First-principles data

Mg6Al7 in R-3m
functional: r²SCAN
D(EF): 0.37 per eV per atom

Ca2Cu3Al9 in C2/c
functional: r²SCAN
Cu 3d orbital occupancy per atom: 9.7
Cu 3d-band center vs. EF (occupied states): -4.43 eV
Al 3p orbital occupancy per atom: 2.4
Al 3p-band center vs. EF (occupied states): -4.00 eV

Ba3Ru(CN)3 in P63/m
functional: r²SCAN
reflectance at 450 nm: 29 %
reflectance at 550 nm: 26 %
reflectance at 633 nm: 26 %
reflectance at 650 nm: 27 %

BaZn2 in C2/m
functional: r²SCAN
real part of the relative permittivity at 633 nm: -6.3
imaginary part of the dielectric function at 633 nm: 15

Ca2Rh4CuAs3 in P-4m2
functional: r²SCAN
ratio of absorption cross-section to particle volume for a small sphere suspended in water at wavelengths of 400 to 700 nm: 20 μm²/μm³
ratio of absorption cross-section to particle volume for a small sphere suspended in water at wavelengths of 700 to 1350 nm: 5.7 μm²/μm³

La4Pt3Cu in Pmm2
functional: r²SCAN
mean Bader atomic volume of lanthanum: 22.8 Å³
mean Bader atomic volume of platinum: 29.4 Å³
mean Bader atomic volume of copper: 23.2 Å³

KAg5F6 in C2/m
functional: r²SCAN
mean Bader atomic volume of potassium: 16.8 Å³
mean Bader atomic volume of silver: 18.2 Å³
mean Bader atomic volume of fluorine: 12.6 Å³

MoCr2Pt8 in C2/m
functional: r²SCAN
N_4d(EF) of Mo in states/(eV·Mo atom): 1.19
N_3d(EF) of Cr in states/(eV·Cr atom): 0.95
N_5d(EF) of Pt in states/(eV·Pt atom): 0.66